reduced-density amorphous InGaZnO4 (ρ = 5.24 g cm⁻³), O atom (bonded to 3 In; 3.76 Å from the defect) at an O vacancy (charge +2; the missing O was bonded to 2 In and 1 Zn; nearest metals In at 2.0 Å, In at 2.1 Å, Zn at 2.3 Å, Ga at 3.1 Å and Zn at 3.2 Å)
functional: r²SCAN
remark: such values missed their lab check; a learned potential made the glass; includes a lasting rearrangement of the glass
C_Q (e²qQ/h) of ¹⁷O: 3.90 MHz
asymmetry η_Q of the quadrupole coupling tensor: 0.37